{"compound": "ordered In0.75Ga0.25Se0.75S0.25", "space_group": "P3m1", "method": "DFT-LDA", "remark": "doubtful: it includes the strain energy of another functional's geometry", "E_f [eV atom⁻¹]": -0.52}
{"compound": "Ti3CN2", "space_group": "P-3m1", "method": "PET-OMAD-S (machine-learned potential)", "E_f [eV atom⁻¹]": -1.66}